Simulation summary

LaZr2Si (Cmcm, No. 63) by hybrid DFT (HSE06) => theoretical E_gap 0.00 eV
Ga3B5N5As3 (P3m1) by OFR2 => theoretical E_gap 0.00 eV
orthorhombic perovskite calcium zirconate, under 12 GPa pressure by GW (G0W0 from HSE06) => theoretical E_gap 6.49 eV
Ag7Cu (P4/mmm, No. 123) by MACE-MPA-0 (machine-learned potential) => K0 86 GPa